First-principles data

## HfTiMnRh (P4mm), (110) facet, 10.9 Å thick film
vdW-DF2 results
DOS within ~0.2 eV of EF: 0.768 states/eV per atom
spin polarization P close to the Fermi level: -30.75 %
max. atomic spin moment ms: 2.032 μB

## La2Rh4AgAs3 (P-4m2)
r2SCAN results
lattice constant a: 4.210 Å
c lattice constant: 10.60 Å

## Ga₃Al₅As₆Sb₂ (Cm), tellurium-on-antimony substitution (Te(Sb)) (next to 3 Al and 1 Ga), on 1 of 6 sublattice sites
HSE06 results
remark: doubtful: it includes the strain energy of another functional's geometry
energy of substitution: 0.5 eV

## LaPdAl₁₁ (P1̄), neutral vacant aluminum site (Va(Al)) (next to 10 Al), 26-atom supercell, elemental reference states
PBEsol results
energy of formation: 0.3 eV

## MgB₂S₄ (I4/m), neutral vacant sulfur site (Va(S)), 56-atom supercell, elemental reference states
PBEsol results
energy of formation: 3.2 eV

## scheelite-type CaMoO4 (I41/a), Ni substituting for Mo, 1 in 4
TM results
M_tot per cell: 4 μB
max. atomic spin moment ms: 1.370 μB

## ScFeIrRh (F4̄3m), neutral iridium antisite on the scandium site (Ir(Sc)), 32-atom supercell, elemental reference states
r2SCAN results
energy of formation: 2.8 eV

## vacancy-ordered double perovskite Cs₂HfBr₆ (Fm3̄m), (111) facet, 6.2 Å thick film
r2SCAN results
electron affinity χ: 2.7 eV

## RbScCr2O8 (C2/m), neutral Cr interstitial, 36-atom cell
PBEsol+DMFT results
max. long-lived d moment (PM state): 2.917 μB
maximum instantaneous local moment of a d shell: 3.056 μB

## ZrTa₂WC₄ (I4̄m2)
r2SCAN results
cell volume per atom: 11 Å³/atom

## rutile TiO2 (P42/mnm)
r2SCAN results
calculated Eg: 2.2 eV
experimental value: band gap = 3.0 eV (rutile, bulk)

## CsRbGeCl3Br (Amm2)
rSCAN results
remark: doubtful: it includes the strain energy of another functional's geometry
enthalpy of mixing ΔH_mix from the I4mm end members Cs₂GeCl₃Br and Rb₂GeCl₃Br: 2.039 meV per atom

## chalcopyrite CuAlTe₂, germanium-on-copper substitution (Ge(Cu)), on 1 of 8 sublattice sites
r2SCAN results
lattice constant a: 6.106 Å
c lattice constant: 12.09 Å
mean distance between the dopant and its 4 nearest neighbours: 2.874 Å
change in average atomic volume: 2.788 %

## Ac₂GeI₂ (R3̄m), arsenic-on-germanium substitution (As(Ge)), on 1 of 7 sublattice sites
rev-vdW-DF2 results
lattice constant a: 4.614 Å
c lattice constant: 32.95 Å
mean distance between the dopant and its 6 nearest neighbours: 3.201 Å
change in average atomic volume: -0.723 %

## Nb₅B₂As (Fmmm)
r2SCAN+SOC results
DOS within ~0.4 eV of EF: 0.275 states/eV per atom

## Cs₂IrOCl₅ (Cmcm), (001) facet, 17.3 Å thick film
HISS results
electron affinity χ: 4.5 eV